Calculated properties

Formula; Symmetry; Method; Remark; Bulk modulus divided by modulus of rigidity; Speed of longitudinal sound waves [km s⁻¹]; Shear wave velocity [km s⁻¹]; Debye velocity [km s⁻¹]; T_D [K]; Minimum lattice thermal conductivity [W/m·K]
Pt8Sc; I4/mmm; r2SCAN; metallic, and in good metals electrons carry most of the heat; 2.80; 4.36; 2.15; 2.41; 288; 0.77
K3GdBr3Cl3; R3; r²SCAN+rVV10; -; 3.08; 2.80; 1.33; 1.50; 137; 0.29
Yb2Zn17; R-3m; r2SCAN; metallic, and in good metals electrons carry most of the heat; 1.76; 4.30; 2.44; 2.71; 324; 0.82
ordered InAs0.5P0.5; P-4m2; r²SCAN+rVV10; -; 2.10; 4.53; 2.44; 2.73; 272; 0.59
VMg6H16; Fm-3m; r2SCAN; metallic, and in good metals electrons carry most of the heat; 1.49; 7.97; 4.75; 5.26; 756; 2.3
PtRhCo6; P-6m2; r2SCAN; metallic, and in good metals electrons carry most of the heat; 2.76; 5.45; 2.69; 3.02; 395; 1.2
SnCuDy3Se7; P6_3; r2SCAN; -; 2.21; 3.58; 1.90; 2.12; 218; 0.49
Ni4MgSi2; I4/mcm; r2SCAN; metallic, and in good metals electrons carry most of the heat; 3.58; 6.25; 2.82; 3.18; 408; 1.2